DFT results

Within PBEsol+DMFT, FeCoPt6Ni6 (Cm) is found to have a largest long-lived d-shell local moment in the paramagnetic state of 2.758 Bohr magnetons and a largest instantaneous d-electron local moment of 2.937 Bohr magnetons.
Within PBEsol+DMFT, a Sc atom occupying a Fe lattice site in FeSi2 (P4/mmm) (25% Sc-doped) is found to have a largest long-lived d-shell local moment in the paramagnetic state of 0.681 Bohr magnetons and a largest instantaneous d-electron local moment of 1.755 Bohr magnetons.
Within PBEsol+DMFT, Fe2ZnGa (P4/mmm) is found to have a largest long-lived d-shell local moment in the paramagnetic state of 1.917 Bohr magnetons and a largest instantaneous d-electron local moment of 2.353 Bohr magnetons.
A neutral Ag vacancy in Ti2AgAl3 (Amm2) (36-site supercell) was studied in PBEsol+DMFT, where its largest long-lived d-shell local moment in the paramagnetic state equals 0.428 Bohr magnetons and its largest instantaneous d-electron local moment equals 1.721 Bohr magnetons.
A Cu atom occupying a Co lattice site in CoNi (R-3m) (12.5% Cu-doped) was studied in PBEsol+DMFT, where its largest long-lived d-shell local moment in the paramagnetic state equals 1.024 Bohr magnetons and its largest instantaneous d-electron local moment equals 1.684 Bohr magnetons.
A neutral Ir-on-Ni antisite in IrNiSi (P4/nmm) (24-site supercell) was studied in PBEsol+DMFT, where its largest long-lived d-shell local moment in the paramagnetic state equals 0.074 Bohr magnetons and its largest instantaneous d-electron local moment equals 0.987 Bohr magnetons.
A (001)-oriented film of Nb2Cu (slab thickness of about 9 Å) was studied in PBEsol+DMFT, where its largest long-lived d-shell local moment in the paramagnetic state equals 0.266 Bohr magnetons, its largest instantaneous d-electron local moment equals 1.797 Bohr magnetons and its ratio of the quasiparticle effective mass to the band mass equals 1.160.
A (110) film of TiVCoAl (about 8 Å thick, with Mg for the outermost Al) was studied in PBEsol+DMFT, where its largest long-lived d-shell local moment in the paramagnetic state equals 1.531 Bohr magnetons and its largest instantaneous d-electron local moment equals 2.422 Bohr magnetons.
Within PBEsol+DMFT, MoPd5Ag2 (I4/mmm) is found to have a largest long-lived d-shell local moment in the paramagnetic state of 0.749 Bohr magnetons, a largest instantaneous d-electron local moment of 1.982 Bohr magnetons and a ratio of the quasiparticle effective mass to the band mass of 1.341.
Within PBEsol+DMFT, ordered YTa1.5Nb0.5Ge2 (C222) is found to have a largest long-lived d-shell local moment in the paramagnetic state of 0.073 Bohr magnetons, a largest instantaneous d-electron local moment of 1.697 Bohr magnetons and a ratio of the quasiparticle effective mass to the band mass of 1.017.
Nb2RhAl3 (P63/mmc) was studied in PBEsol+DMFT, where its largest long-lived d-shell local moment in the paramagnetic state equals 0.133 Bohr magnetons, its largest instantaneous d-electron local moment equals 1.750 Bohr magnetons and its ratio of the quasiparticle effective mass to the band mass equals 1.104.
YMn2PN (Cmcm) was studied in PBEsol+DMFT, where its largest long-lived d-shell local moment in the paramagnetic state equals 0.822 Bohr magnetons and its largest instantaneous d-electron local moment equals 2.130 Bohr magnetons.
Within PBEsol+DMFT, the (110) surface of BaRu2O8 (C2/m) (14.1 Å film) is found to have a largest long-lived d-shell local moment in the paramagnetic state of 0.618 Bohr magnetons and a largest instantaneous d-electron local moment of 1.734 Bohr magnetons.
a (101)-oriented CaRhAsF surface (P4/nmm) (10.8 Å thick) was studied in PBEsol+DMFT, where its largest long-lived d-shell local moment in the paramagnetic state equals 0.039 Bohr magnetons, its largest instantaneous d-electron local moment equals 1.162 Bohr magnetons and its ratio of the quasiparticle effective mass to the band mass equals 1.048.
a (100)-oriented YMn2B2 surface (I4/mmm) (6.9 Å thick) was studied in PBEsol+DMFT, where its largest long-lived d-shell local moment in the paramagnetic state equals 3.061 Bohr magnetons and its largest instantaneous d-electron local moment equals 3.317 Bohr magnetons.
Ni substituting for Ga (site 2 of 2) in β-Ga2Se3 (Cc) (1 in 12) was studied in PBEsol+DMFT, where its largest long-lived d-shell local moment in the paramagnetic state equals 0.678 Bohr magnetons and its largest instantaneous d-electron local moment equals 1.080 Bohr magnetons.